Simulation summary

Formula & Space group & System & Functional & Result \\
\hline
Al5 Ir1 Zr1(112) surface & P4/mmm & - & the study of adsorption in HSE06+D4 (starting from r2SCAN's structures) & ΔE$_{ads}$ of H (HSE06-D4) -1.00 eV; ΔE$_{ads}$ of S (HSE06-D4) -2.57 eV; hydrogen adsorption energy minus sulfur adsorption energy using HSE06 with the D4 dispersion correction 1.56 eV \\
ordered Hf$_{0.25}$Ti$_{0.75}$N(201) surface & Cmmm & - & the study of adsorption in HSE06+D4 (starting from r2SCAN's structures) & ΔE$_{ads}$ of H (HSE06-D4) -0.41 eV; ΔE$_{ads}$ of Cl (HSE06-D4) -2.51 eV; hydrogen adsorption energy minus chlorine adsorption energy using HSE06 with the D4 dispersion correction 2.10 eV \\
As4 Th3 Y1(100) surface & Pm$\bar{3}$m & - & the study of adsorption in HSE06+D4 (starting from r2SCAN's structures) & ΔE$_{ads}$ of H (HSE06-D4) 0.04 eV; ΔE$_{ads}$ of N (HSE06-D4) -0.38 eV; hydrogen adsorption energy minus nitrogen adsorption energy using HSE06 with the D4 dispersion correction 0.41 eV \\
caesium thiocyanate (CsSCN) & Pnma & (010) facet & the study of adsorption in HSE06+D4 (starting from r2SCAN's structures) & ΔE$_{ads}$ of H (HSE06-D4) 1.45 eV \\